## niobium tin sulfide (NbSn<sub>2</sub>S<sub>6</sub>) in #162
rev-vdW-DF2 results
cell volume per atom: 22.4 Å3/atom

## Hf-Rh compound Hf<sub>7</sub>Rh<sub>6</sub> in #166
DFT (r2SCAN) results
cell volume per atom: 17.5 Å3/atom

## cubic perovskite TlNiF3 in Pm-3m
DFT-PBEsol results
cell volume per atom: 13.3 Å3/atom

## La<sub>2</sub>S<sub>2</sub>Te in #160
r2SCAN+D3(BJ) results
cell volume per atom: 32.0 Å3/atom